Calculated properties

[r2SCAN+rVV10] In2ZnSe3S (P1, #1), at 300 kelvin: median free path (heat carriers) = 82 nm, median speed (heat carriers) = 1.9 km/s, median lifetime (heat carriers) = 37 ps
[r2SCAN+U] Mn2Ca3Si4O14 (C2/c, #15), at 600 kelvin: median free path (heat carriers) = 1.5 nm, median speed (heat carriers) = 2.3 km/s, median lifetime (heat carriers) = 0.69 ps
[r²SCAN] Eu2CN2Cl2 (C2/m, #12), at 600 kelvin: median free path (heat carriers) = 14 nm, median speed (heat carriers) = 1.9 km/s, median lifetime (heat carriers) = 6.5 ps
[r2SCAN+rVV10] Cd2CaSb2 (P-3m1, #164), at 300 kelvin: median free path (heat carriers) = 38 nm, median speed (heat carriers) = 1.7 km/s, median lifetime (heat carriers) = 19 ps
[r2SCAN+U] GaMn2ZnO6 (P1, #1), at 300 kelvin: median free path (heat carriers) = 57 nm, median speed (heat carriers) = 3.8 km/s, median lifetime (heat carriers) = 13 ps
[r2SCAN+rVV10] MgRb2Te2 (Ibam, #72), at 300 kelvin: median free path (heat carriers) = 12 nm, median speed (heat carriers) = 1.3 km/s, median lifetime (heat carriers) = 7.3 ps
[r²SCAN] alpha-HfF4, at 300 kelvin: median free path (heat carriers) = 25 nm, median speed (heat carriers) = 3.2 km/s, median lifetime (heat carriers) = 6.9 ps
[r²SCAN] AlSiCN (P3m1), at 600 K: median free path (heat carriers) = 120 nm, median speed (heat carriers) = 6.4 km/s, median lifetime (heat carriers) = 16 ps
[r2SCAN+U] NaCrF4 (P21/c), at 300 K: median free path (heat carriers) = 6.8 nm, median speed (heat carriers) = 2.6 km/s, median lifetime (heat carriers) = 2.7 ps
[r2SCAN+U] CoSr2Si2O7 (P-42_1m, #113), at 600 kelvin: median free path (heat carriers) = 12 nm, median speed (heat carriers) = 3.0 km/s, median lifetime (heat carriers) = 4.3 ps
[r²SCAN] TiGe2O6 (C2/c, #15), at 600 kelvin: median free path (heat carriers) = 2.0 nm, median speed (heat carriers) = 2.7 km/s, median lifetime (heat carriers) = 0.85 ps
[r²SCAN] SnSr4O6 (R-3c, #167), at 300 kelvin: median free path (heat carriers) = 22 nm, median speed (heat carriers) = 2.8 km/s, median lifetime (heat carriers) = 6.4 ps